compound; space group; functional; E_form [eV atom⁻¹]
orthorhombic LiAgCu4Ga2S8; Amm2; PBEsol; -0.46